First-principles data

At the r2SCAN+rVV10 level, a Si atom (bonded to 4 Br) of intact adsorbed SiBr4 on adsorbate-free Rh(111) (surface concentration Γ = 1.01 nm⁻²) (remark: at best metastable, as a reacted form is lower) shows a Si-Br bond length (min) of 2.20 angstrom, a max. Si-Br bond distance of 2.24 angstrom and a height relative to the topmost heavy atom of the surface before adsorption of 3.5 angstrom.